When Ca_{Ni} in L12 InNi3 (1 in every 24 substituted) is calculated with r²SCAN, the density of states N(E) averaged over approximately EF ± 0.4 eV is 0.807 states/eV per atom, the spin polarisation in the vicinity of the Fermi level is -42.79 %, the net spin magnetization integrated over the cell is 5.347 μB and the largest on-site spin moment is 0.488 μB.
We ran r2SCAN+D3(BJ)-ATM on Pt_{As}⁰ in tetragonal AsGaPt5 in #123 (simulation box of 28 atoms) and found that its density of states N(E) averaged over approximately EF ± 0.4 eV is 0.478 states/eV per atom.
We ran HSE06 on Si substituting for Al in Pt2CuAl in P4/mmm (12.5% Si) (remark: doubtful: the k-mesh, or the interpolation on it, may be too coarse) and found that its density of states N(E) averaged over approximately EF ± 0.4 eV is 0.174 states/eV per atom.
When Ga_{i}⁰ in orthorhombic Ca3Ga2Ge2 in #71 (simulation box of 35 atoms) is calculated with HSE06, the density of states N(E) averaged over approximately EF ± 0.4 eV is 0.222 states/eV per atom.
We ran r²SCAN on orthorhombic Ag5Cu3 in #25 and found that its density of states N(E) averaged over approximately EF ± 0.4 eV is 0.267 states/eV per atom.
When a neutral O interstitial in TaNb2WSe8 in Pmm2 (24-atom cell) is calculated with r2SCAN+rVV10 (remark: doubtful: the cells may differ in a second way, such as a distortion that only some of them made, so their differences needn't come from the stated change), the density of states N(E) averaged over approximately EF ± 0.4 eV is 0.394 states/eV per atom.
When Cs_{Ba} (next to 12 Ba) in hexagonal Ba3Sr in #187 (1 in every 27 substituted) is calculated with PBEsol, the density of states N(E) averaged over approximately EF ± 0.4 eV is 1.632 states/eV per atom.
We ran MVS on In_{Ag} in tetragonal Ag2Mo5 in #139 (1 in every 10 substituted) (remark: doubtful: the cells may differ in a second way, such as a distortion that only some of them made, so their differences needn't come from the stated change) and found that its density of states N(E) averaged over approximately EF ± 0.4 eV is 0.696 states/eV per atom.
When V_{Pd}⁰ (site 2 of 4) in tetragonal Bi2HfPd9 in #123 (simulation box of 24 atoms) is calculated with PBEsol, the density of states N(E) averaged over approximately EF ± 0.4 eV is 0.465 states/eV per atom.
We ran TM on Ag_{Mg} in cubic Mg2Pb in #225 (1 in every 16 substituted) and found that its density of states N(E) averaged over approximately EF ± 0.4 eV is 0.171 states/eV per atom.
When V_{Rh}⁰ in tetragonal CoRh2Ru in #123 (simulation box of 32 atoms) is calculated with optB86b-vdW, the density of states N(E) averaged over approximately EF ± 0.4 eV is 1.362 states/eV per atom, the spin polarisation in the vicinity of the Fermi level is -20.38 %, the net spin magnetization integrated over the cell is 15.71 μB and the largest on-site spin moment is 1.748 μB.
We ran HSE03 on H_{i}⁰ in tetragonal AsLa4Te7 in #115 (simulation box of 24 atoms) and found that its density of states N(E) averaged over approximately EF ± 0.4 eV is 0.206 states/eV per atom.
We ran r²SCAN on triclinic MnSe4Sn in #2 and found that its density of states N(E) averaged over approximately EF ± 0.4 eV is 0.229 states/eV per atom, its spin polarisation in the vicinity of the Fermi level is 33.80 % and its largest on-site spin moment is 3.441 μB.
We ran HSE06 on Pd substituting for Ir (site 1 of 3) in Y2Ir4CoSi3 in P-4m2 (1 in 16) and found that its density of states N(E) averaged over approximately EF ± 0.4 eV is 0.386 states/eV per atom, its spin polarisation in the vicinity of the Fermi level is 0.21 %, its net spin magnetization integrated over the cell is 8.571 μB and its largest on-site spin moment is 2.228 μB.
When Cd_{Cu} in tetragonal CaCuO2 in #123 (Cd doping level: 25%) is calculated with r²SCAN, the density of states N(E) averaged over approximately EF ± 0.4 eV is 0.141 states/eV per atom.
We ran r²SCAN on orthorhombic Co2GeSnZn2 in #38 and found that its density of states N(E) averaged over approximately EF ± 0.4 eV is 0.575 states/eV per atom.
When S_{P} in orthorhombic PRhTa in #62 (1 in every 8 substituted) is calculated with r²SCAN, the density of states N(E) averaged over approximately EF ± 0.4 eV is 0.508 states/eV per atom.
When TiTaNb2Co8 in P-4m2 is calculated with r²SCAN, the density of states N(E) averaged over approximately EF ± 0.4 eV is 1.092 states/eV per atom and the spin polarisation in the vicinity of the Fermi level is 3.47 %.
When Bi substituting for Al in B2 RhAl in Pm-3m (1 in 16) is calculated with r²SCAN, the density of states N(E) averaged over approximately EF ± 0.4 eV is 0.470 states/eV per atom.
When orthorhombic CoCrMn7 in #42 is calculated with PBEsol, the density of states N(E) averaged over approximately EF ± 0.4 eV is 1.442 states/eV per atom.
When Cu_{Au}⁰ (site 5 of 5) in tetragonal Au12Cu3Zn in #123 (simulation box of 32 atoms) is calculated with r²SCAN, the density of states N(E) averaged over approximately EF ± 0.4 eV is 0.283 states/eV per atom.
We ran rev-vdW-DF2 on Ta_{Y} in triclinic C2SeY2 in #2 (1 in every 12 substituted) and found that its density of states N(E) averaged over approximately EF ± 0.4 eV is 0.296 states/eV per atom.
When Nb substituting for Zr in Zr3InC in Pm-3m (4.17% Nb) is calculated with HSE06, the density of states N(E) averaged over approximately EF ± 0.4 eV is 0.412 states/eV per atom.
When H_{i}⁰ in triclinic LaMg10Pd2 in #2 (simulation box of 26 atoms) is calculated with PBEsol (remark: doubtful: it relaxed to a cell whose proportions differ from the given one's by over 8%), the density of states N(E) averaged over approximately EF ± 0.4 eV is 0.485 states/eV per atom.
When tetragonal AgAu3Ga4Y2 in #115 is calculated with HISS, the density of states N(E) averaged over approximately EF ± 0.4 eV is 0.367 states/eV per atom.
When trigonal PtSc6Sn2 in #157 is calculated with r2SCAN+SOC, the density of states N(E) averaged over approximately EF ± 0.4 eV is 1.121 states/eV per atom.
We ran HSE06 on Mg_{Zn} in monoclinic Ag2Au3Zn2 in #12 (1 in every 8 substituted) and found that its density of states N(E) averaged over approximately EF ± 0.4 eV is 0.215 states/eV per atom.
We ran PBEsol on orthorhombic FeNi5PdPt in #38 and found that its density of states N(E) averaged over approximately EF ± 0.4 eV is 1.228 states/eV per atom and its largest on-site spin moment is 2.960 μB.
When rhombohedral AlGa8Pd6 in #148 is calculated with r²SCAN, the density of states N(E) averaged over approximately EF ± 0.4 eV is 0.246 states/eV per atom.
When orthorhombic Ag2InSn3Zr2 in #69 is calculated with LDA, the density of states N(E) averaged over approximately EF ± 0.4 eV is 0.474 states/eV per atom.
When Bi_{Se} (site 3 of 7) in trigonal SSe7Ta2W2 in #156 (1 in every 21 substituted) is calculated with HSE06+D3(BJ), the density of states N(E) averaged over approximately EF ± 0.4 eV is 0.420 states/eV per atom.
When Zn_{Ru}⁰ in tetragonal RuSn4Zn in #140 (simulation box of 24 atoms) is calculated with r²SCAN, the density of states N(E) averaged over approximately EF ± 0.4 eV is 0.399 states/eV per atom.